compound, space group, system, method, remark, result
reaction NH* + O* → OH* + N* on Al/Cu-terminated θ-CuAl2(101), -, -, optB88-vdW//rev-vdW-DF2, not checked against measurements; the surface itself rearranges, reaction energy for separately adsorbed reactants and products 0.76 eV
reconstructed bare monoclinic ZrO2(001), -, "recoil ejection of Zr from the surface, PKA: Zr with 5 Zr–O bonds to the surface, depth from topmost atom: 0.92 Å, direction: outward normal, cell: 1.07 nm², temperature: 0 K", HSE06 on r2SCAN geometries, not checked against measurements; the free atom's calculated spin isn't the real one's, unrelaxed removal energy of neutral Zr (all atoms fixed) 22.53 eV
N diffusion along the coincidence interface between Ir (111) and the Al-terminated (0001) face of α-Al2O3, -, "3:1 coincidence cell, rotation angle 30°, Al2O3 strained by -1.1% and -1.1%", DFT (PBEsol), the same calculation in r2SCAN missed its lab check; an idealized interface; the cell's two interfaces act on each other across the thin layer, energy difference between substitutional N and the most stable state of N there 0.66 eV; interstitial N energy relative to the most stable N site there 0.00 eV
aqueous [Pb(C2O4)2(H2O)]²⁻ ion, -, "square pyramidal, singlet, ligand bound by 4 carboxyl O; ligand, in any protonation state: oxalate", B3LYP-D4/C-PCM with 12 explicit outer waters, -, average distance from lead to the coordinated carboxyl oxygen 2.510 Å; mean bond length ⟨Pb–Ow⟩ 2.647 Å; number of hydrogen bonds donated to outer-sphere water molecules 2; number of hydrogen bonds accepted from outer-sphere water molecules 9
interstitial F at the Σ9 (221)[1-10] symmetric tilt grain boundary in fluorite CoSi2, -, "most stable interstitial site that displaces no host atom, one solute atom per 1.27 nm²", DFT (r2SCAN), "not checked against measurements; the two sides sheared, so it depends on the coverage", "segregation energy from its most stable form, which pushes one Co off its site into an interstice, in bulk CoSi2 (negative if bound) -0.35 eV"
"SiF3–OSi(OH)3 + H2O (aqueous Si–O cleavage assisted by HF, SiO2 cluster model)", -, "3 extra explicit H2O, [etchant] = 1 M, associative pathway", r2SCAN-D4/SMD//B3LYP-D4, this method missed its lab check; the change with temperature is unreliable; another of the molecules may react from a side branch more easily, log10 of the per-bond transition state theory rate in s⁻¹ at 80 °C in 1 M etchant 6.7
"4H-SiC(000-1) with one H on each top C atom, after adsorbing 2.0 O per nm²", -, "removal of one surface atom as CO2(g), cell area 0.98 nm²", HSE06//r2SCAN+rVV10, "not checked against measurements; a rebuilt layer, which a real surface needn't reach; an upper bound; on the hexagonally stacked one of this polytype's two terraces", "energy of removal at the most favourable site found, using surface ligands where any are needed 5.88 eV"
bare Ta(110), -, "N atom (bonded to H and 2 Si, and to Ta of the surface) of intact adsorbed SiMe3(NHSiMe3), coverage 0.81 per nm²", r2SCAN+rVV10, -, N–H bond length 1.03 Å; shortest N-Si bond distance 1.81 Å; N-Si bond length (max) 1.82 Å; d(N–Ta_surf) 2.39 Å; vertical distance above the highest heavy atom of the adsorbate-free surface 2.8 Å
"isolated Mg atom on W(110) with a (2×1) O superstructure (1/2 ML, triply coordinated hollow sites)", -, surface reaction allowed, r2SCAN+rVV10, "this method missed its lab check; it reacts with the surface, and a lower structure may well be missing", "−E_ads, relative to the free atom (positive for stable adsorption) 2.05 eV"
one O atom on a free-standing trigonal-prismatic (1H) MoS2 monolayer with one missing S in each face at the closest possible spacing, -, -, rev-vdW-DF2 on r2SCAN+rVV10 geometries, barely checked against measurements, "binding energy Eb at the lowest-energy site (with respect to the isolated atom, positive for binding) 7.31 eV; adsorption energy referenced to ½ O2, at the deepest site -4.24 eV; energy relative to an adatom on the pristine sheet, at its deepest site -3.68 eV"
loss of H⁺ from [Sn(H3SiO4)(H2O)3]⁺ to give [Sn(H3SiO4)(OH)(H2O)2] in water, -, "ligand, in any protonation state: silicate", ωB97M-V/SMD//B3LYP-D4 with 12 explicit outer waters, this method missed its lab check; the method's mean absolute error on like measurements is 1.6 log units, acid dissociation exponent at 25 °C 4.7; ΔG°_rxn(25 °C) 27.0 kJ mol⁻¹
H2O* → OH* + H* step on the (10-15) facet of Ru precovered with 1.2 DMBD per nm², -, "1.69 nm² cell, dmbd: 2,3-dimethylbutadiene", RPBE//rev-vdW-DF2, -, activation energy from the adsorbed reactant 0.63 eV; activation barrier for the back reaction starting from separately adsorbed products 1.54 eV
AlOs, Pm-3m, "Be diffusion via vacancies, occupying the Os lattice site, associated with a missing Os atom", PBEsol on r2SCAN geometries, the same calculation in r2SCAN missed its lab check; an upper bound, activation energy of diffusion at a fixed vacancy concentration 2.63 eV
the aqueous equilibrium [Rh(H2O)6]³⁺ + C3H3N2⁻ ⇌ [Rh(C3H4N2)(OH)(H2O)4]²⁺ + H2O, -, "ligand, in any protonation state: pyrazole", r2SCAN-D4/SMD//B3LYP-D4 with no outer waters, the same calculation in ωB97M-V/SMD missed its lab check; the method's mean absolute error on like measurements is 10.1 log units, log10 K_assoc at T = 25 °C 36.6
hexagonal La2O3, P-3m1, "Al-Sr pair (AlLa–SrLa), q = -1", DFT (r2SCAN), "such values missed their lab check, which had only other elements", "initial-state La 3d core-level binding-energy shift relative to the perfect crystal, averaged over 2 atoms 3.2 Å from the defect center -0.08 eV; La 3d initial-state CLS (binding-energy scale, perfect-crystal reference) of one atom at a distance of 5.8 Å from the defect centre -0.20 eV"
"amine-functionalized monoclinic HfO2(001) (3.8 bridging NH2 per nm², 3.8 bridging OH per nm²)", -, "band of the O-H stretch of hydrogen-bonded OH bonded to two Hf (3 modes per cell) at the reacting site before the step N-H* + MoO2Cl2 → N-MoO2Cl* + HCl, simulation cell of 1.1 nm²", r2SCAN+rVV10, such values missed their lab check in r2SCAN+rVV10; rough for a hydrogen-bonded group, anharmonic wavenumber ν̃_anh (Morse approximation) 2750 cm^-1
aqueous cleavage of the Si-O bond of the silicon oxynitride cluster model Si(NH2)2(OH)-OSiH3 by HF with H3PO4, -, "associative alternative to the most favorable pathway found, 1 M etchant as a preformed complex, 3 added explicit waters", r2SCAN-D4/SMD//B3LYP-D4, this method missed its lab check, Gibbs free energy barrier at 25 °C (largest rise from the reactants or any preceding minimum) 60.9 kJ mol⁻¹
gas-phase formation of MoO2(OH)2 and HCl from MoO2(OH)Cl and H2O by protonolysis, -, -, transition-state theory with Eckart tunneling on PW6B95-D3(BJ)//ωB97X-D3(BJ), the same calculation in ωB97M-V missed its lab check on rates, log10 of the high-pressure-limit rate constant (cm³ molecule⁻¹ s⁻¹) at 100 °C -20.8; log10 of the high-pressure-limit rate constant (cm³ molecule⁻¹ s⁻¹) at 200 °C -19.3; log10 of the high-pressure-limit rate constant (cm³ molecule⁻¹ s⁻¹) at 300 °C -18.3; log10 of the high-pressure-limit rate constant (cm³ molecule⁻¹ s⁻¹) at 400 °C -17.6
SiO2 on Si0.5Ge0.5(001) strained to Si, -, "Si dangling bond (backed by two Si and one Ge, a centre of the Pb family) near the interface, 0.9 Å into the Si0.5Ge0.5 from interface 1, total charge 0, reaction: Si• + NH3 → Si-NH2 + H", r2SCAN+rVV10, "one path at one site in one model; the bonds that change differ from those named; the released atom ends up bonded, not free; may include a change elsewhere in the stack; not checked against measurements", "TS energy referenced to the separated reactants, neutral dangling bond and gas-phase NH3 0.34 eV"
polar Pca2₁ phase of HfO2 with 12.5 cat.% Gd and compensating vacancies on 3.12% of O sites, -, "(111) film, 0% biaxial strain, Hf28Gd4O62 SQS cell, homogeneous polarization switching with polar and spacer layers interchanged", r2SCAN+rVV10, -, average anion displacement relative to the cations 0.481 Å; effective anion charge averaged over the switching path -1.96 e
an extra Y atom in amorphous AlN, -, "charge +1, Fermi level at mid-gap, mean over cells' lowest sites", DD-PBE0 on r2SCAN geometries, not checked against measurements; a learned potential made the glass, solution energy relative to a free Y atom -4.70 eV
fourth intermediate in the aqueous cleavage of the Si-N bond of Si(NHSiH3)(NH2)2-NH2 (a cluster model of silicon nitride) by acid hydrolysis with H3O⁺, -, "3 further explicit waters, etchant at 1 mol/L, associative path; at this point: adduct", B3LYP-D4/C-PCM, -, Si–N_LG distance (LG: leaving group) 1.989 Å; Si–O distance to the incoming group 1.658 Å; angle between the newly formed bond and the leaving-group bond 86 °
amorphous-phase Zr2Al2O7, -, "one Ne atom, static, min.-energy site, 1 cell, d(center–nearest atom) = 2.55 Å in pristine glass, min. contact d(Ne···O) = 2.59 Å", r2SCAN+rVV10, a learned potential made the glass, "highest harmonic frequency of the guest (host atoms fixed) 200 cm^-1; guest harm. vib. freq. (2nd highest, glass fixed) 170 cm^-1; 3rd largest harmonic wavenumber of the guest species with the host immobilized 140 cm^-1"
an extra Ti atom in amorphous SiOₓ with x = 1.5, -, "charge +2, Fermi level at mid-gap, mean over cells' lowest sites", r2SCAN+rVV10 on r2SCAN geometries, not checked against measurements; the glass is a bond-switching model; the glass settled further in some cells, heat of solution relative to bulk Ti 2.50 eV; solution energy relative to a free Ti atom -2.38 eV
individual Sb adatom on the (2×1) reconstruction of Si(100) with all dimer atoms singly Cl-terminated, -, -, transition-state theory on rev-vdW-DF2 with r2SCAN+rVV10's prefactor, "the same calculation in r2SCAN+rVV10 missed its lab check on barriers; the adatom is metastable, as it's lower once it enters or rearranges the surface; only a scale, as the barrier is under 3 kT", single-path hopping rate in the most favorable direction at 25 °C 1.4e+11 s⁻¹; single-path hopping rate in the most favorable direction at 100 °C 1.9e+11 s⁻¹; single-path hopping rate in the most favorable direction at 250 °C 2.6e+11 s⁻¹; single-path hopping rate in the most favorable direction at 400 °C 3e+11 s⁻¹
hydroxylated bixbyite Y2O3(111) with 3.1 bridging OH/nm², -, "reaction O-H* + AlMe3 → O-AlMe2* + CH4 (first ligand exchange), surface supercell of 1.94 nm²", rev-vdW-DF2//r2SCAN+rVV10, r2SCAN+rVV10 missed its lab check on barriers; a lower path may exist, activation barrier relative to the adsorbed state 1.26 eV; TS energy vs. separated reactants -1.13 eV; ΔE‡_rev (adsorbed products) 0.87 eV
amorphous In-Ga-Zn-O (In:Ga:Zn = 2:1:2), -, metal with a share of the trapped electrons at interstitial H (charge -1; with two electrons trapped on metals), DFT (r2SCAN), "such values missed their lab check, which had only other elements; a learned potential made the glass; most sites may ionize in a larger cell; some sites aren't minima in HSE06; most sites include a lasting rearrangement of the glass; most sites are probably less stable than at charge +1", "mean magnitude of the ¹¹⁵In quadrupolar coupling constant C_Q over 34 sites where that atom is In 269 MHz; min. absolute ¹¹⁵In QCC (C_Q, 34 In sites) 101 MHz; ¹¹⁵In nuclear quadrupole coupling constant C_Q (absolute value, maximum over 34 indium sites) 425 MHz; standard deviation (1σ) of the magnitude of the ¹¹⁵In quadrupolar coupling constant C_Q over 34 In sites 80 MHz; unsigned ¹¹⁵In QCC (C_Q), avg. of the 8 sites with In–O CN of 3 335 MHz; unsigned ¹¹⁵In QCC (C_Q), avg. of the 16 sites with In–O CN of 4 245 MHz"
amorphous indium-gallium oxide (2:1 In:Ga), -, "O atom (neighbours Ga at 1.92 Å (which has 5 O), Ga at 1.94 Å (4 O), In at 2.06 Å (5 O)), quenched sample no. 5, free of defects, convolved with a 1 eV broadening function, energies calibrated on the observed peak of ZnO", r2SCAN with half a core hole, not checked against measurements; a learned potential made the glass, "maximum cross-section σ_max of the 1st of 2 O K-edge absorption peaks 1.13 Mb; O K-edge XANES peak height (absolute cross section, 2nd of 2 peaks) 1.03 Mb"
zinc-blende InP, F-43m, "In on P's site, charge +1, spin 3/2, about Td symmetry, nucleus: In with 4 P at 2.55 to 2.57 Å, 6.49 Å from the atom with the most spin, mean of 12 alike", hybrid DFT (HSE06), the isotropic part lacks core polarization, ¹¹⁵In HFC tensor principal value closest to zero 14.8 MHz; ¹¹⁵In A-tensor principal component (middle in magnitude) 15.2 MHz; ¹¹⁵In HFC tensor principal value of greatest magnitude 22.2 MHz
gaseous RhCp(vtms)(CO)⁺, -, "doublet, cation of: carbonyl(cyclopentadienyl)(vinyltrimethylsilane)rhodium", ωB97X-D3(BJ), -, zero point energy (ZPE) 6.826 eV
"(Nb, N) co-substituted perovskite BaTiO3 (1 Nb on Ti sites and 1 N on O sites per 8 formula units)", -, "lowest-energy config. found, stress = 0, SG Cm, pseudocubic a ≤ b ≤ c", DFT (LDA), "not checked against measurements; the cell is polar, so this may be a frozen ferroelectric's response; includes local shifts around the defects", P_ionic from formal oxidation states 20.3 μC/cm2
amorphous In-Ga-Zn-O (In:Ga:Zn = 3:1:1), -, "O atom (bonded to 3 In, 1 Ga and 1 Zn; to 1 In, 1 Ga and 1 Zn without the defect; 3.82 Å from the defect) at an O vacancy (charge +2; the missing O was bonded to 1 In, 1 Ga and 1 Zn; nearest metals In at 2.1 Å, Ga at 2.1 Å, Zn at 2.4 Å, In at 3.2 Å and Ga at 3.3 Å)", LAK on r2SCAN geometries, "such values missed their lab check; a learned potential made the glass; the sign means little, as η is near 1", ¹⁷O C_Q -2.56 MHz